| crystal | case | theory | remark | result |
|---|---|---|---|---|
| fluorine-covered α-cristobalite SiO<sub>2</sub>(101) at 4.9 F atoms/nm² | etch step (*O)3SiF + HF(g) + HF(g) → (*O)2SiF2 + *OH + HF(g) (HF breaking the Si-O back bond, with a second HF as the proton's relay), computational cell spanning 1.63 nm² in the surface plane | transition-state theory on HSE06-D3(BJ)//r²SCAN+rVV10 with a ωB97M-V cluster correction | r2SCAN+rVV10 missed its lab check on barriers | log10 k (k in s⁻¹, reaction from the adsorbed state, 25 °C) -5.3; log10 k (k in s⁻¹, reaction from the adsorbed state, 250 °C) 1.7; log10 k (k in s⁻¹, reaction from the adsorbed state, 600 °C) 5.2 |
| Si(110) surface with its remaining dangling bonds terminated by H | reaction Br* + H* → HBr(g) (recombinative desorption) at two bonded surface atoms (Si-Br and Si-H), cell cross-section 1.25 nm² parallel to the surface | transition-state theory on rev-vdW-DF2//r²SCAN+rVV10 | r2SCAN+rVV10 missed its lab check on barriers; the products lie above the transition state; the saddle may be that of another motion | log10 of k in 1/s for the activated step at a temperature of 400 °C -5.9; log10 of k in 1/s for the activated step at a temperature of 600 °C -1.5; log10 of k in 1/s for the activated step at a temperature of 800 °C 1.3; log10 of k in 1/s for the activated step at a temperature of 1000 °C 3.2 |
| otherwise unpassivated Si(001)-(2×1) with Ge in the topmost layer | reaction In(CH3)2* → InCH3* + CH3* (decomposition of an adsorbed fragment; the group's CH3 moves to a surface Ge atom that is three or more bonds from its site, and its In atom bonds to a surface Ge atom that is two bonds from its site) at the two atoms of one dimer (Ge-In(CH3)2 and Ge-CH3), cell cross-section 2.36 nm² parallel to the surface | transition-state theory on RPBE//r²SCAN+rVV10 | r2SCAN+rVV10 missed its lab check on barriers; a state with two lone dangling bonds may have a lower, spin-polarized form | log10 of k in 1/s for the activated step at a temperature of 400 °C 11.0; log10 of k in 1/s for the activated step at a temperature of 600 °C 11.3; log10 of k in 1/s for the activated step at a temperature of 800 °C 11.5; log10 of k in 1/s for the activated step at a temperature of 1000 °C 11.7 |